First-principles data

Experiment gives TeSe (phase not stated) a refractive index of 2.8 (film, at 550 nm). an independent-particle absorption spectrum (r2SCAN, shifted to G0W0's gap) predicts that TeSe in P1 has an α(1064 nm) of 1.77 per μm, a birefringence (λ = 1064 nm) of 0.976, a n(1064 nm) of 4.74 and a calculated offset of the absorption edge above E_g of 0.09 eV.